With r2SCAN, we obtain for an As_N center (site 1 of 4) in CHf4N4Zr (I4mm, tetragonal) (1 in 20) a length of lattice vector a of 3.252 Å, a c-axis lattice parameter of 23.04 Å, a ⟨dNN⟩ (dopant site, 6-fold coordination) of 2.491 Å and a relative change in volume per atom of 2.729 %.
With optB88-vdW, we obtain for a neutral Ni-on-Pt antisite (site 2 of 4) in TiPt4Ni3Si8 (Pm) (32-atom cell) an electronic density of states near the Fermi level (within about 0.4 eV) of 0.429 states/eV per atom.
With HSE06, we obtain for a F_O center (site 2 of 2) in a sheet of molybdenum(VI) dichloride dioxide (1 in 8) a computed largest spacing between adjacent energy levels near the Fermi level of 1.609 eV, a computed energy gap between occupied and unoccupied states of 1.609 eV and a total spin moment per cell of 1 Bohr magnetons.
With PET-MAD-S 1.6 (machine-learned potential), we obtain for a V_N (q = 0) center (site 2 of 5) in CN5Nb5W (Cm, monoclinic) (36-atom cell, from the pure elements) an E_f of 1.94 eV.
Calculations on a Zr_Hf center (site 1 of 2) in HfS3SeTi (P-1, triclinic) (1 in 4) with r2SCAN-L (remark: doubtful: the cells may differ in a second way, such as a distortion that only some of them made, so their differences needn't come from the stated change) yield a computed largest spacing between adjacent energy levels near the Fermi level of 0.263 eV and a computed energy gap between occupied and unoccupied states of 0.263 eV.
With r2SCAN+SOC, we obtain for C7NTa4Ti4 (Fdd2, orthorhombic) (far pair) (remark: doubtful: it includes the strain energy of another functional's geometry) an energy change ΔE on forming the pair from isolated defects of 0.080 eV.
Calculations on the (11-20) facet of BaCuSb (P63/mmc, hexagonal) (6.8 Å film) with N12 (remark: doubtful: it includes the strain energy of another functional's geometry) yield a γ_surf of 0.62 J m⁻².
With PBEsol, we obtain for a sheet of AtLaO a computed largest spacing between adjacent energy levels near the Fermi level of 3.025 eV and a computed energy gap between occupied and unoccupied states of 3.025 eV.
Calculations on a V_I (q = 0) center (site 1 of 3) in CoI4Rb2 (P21/m, monoclinic) (28-atom cell) with PBEsol+SOC yield a total spin moment per cell of 10.9 Bohr magnetons, a max. atomic spin moment ms of 2.232 Bohr magnetons and a maximum absolute m_orb over all atomic sites of 0.262 Bohr magnetons.
With r2SCAN, we obtain for a (101) film of AlY4Zn (about 10 Å thick) an electronic density of states near the Fermi level (within about 0.2 eV) of 1.192 states/eV per atom.
Calculations on Au2Cu3Ni4 (C2/m, monoclinic) with EAM (force field) yield a K0 of 114 GPa.
With r2SCAN, we obtain for a vanadium atom occupying a Mo lattice site in BaF6Mo (R-3, rhombohedral) (1 in 4) an electronic density of states near the Fermi level (within about 0.4 eV) of 0.278 states/eV per atom, a spin polarisation in the vicinity of the Fermi level of 99.79 %, a total spin moment per cell of 7 Bohr magnetons and a max. atomic spin moment ms of 1.252 Bohr magnetons.